First-principles data

acidic Ge–O hydrolysis (cluster: Ge(OGeH3)2(OH)-OGeH3, model for: GeO2, etchant: aq. H3O⁺), 3 further explicit waters, etchant at 1 mol/L, associative path; ωB97M-V/SMD//B3LYP-D4 (remark: this method missed its lab check; probably too high, as the hydronium must stay beside the bond); electronic energy of the adduct formed as the fourth intermediate, taking the reactants at infinite separation as zero -33.4 kJ/mol; electronic energy of the third saddle point (Ge-O breaking) relative to the separated-reactant limit -32.2 kJ/mol; E_elec(PC) rel. to isolated reactants -44.5 kJ/mol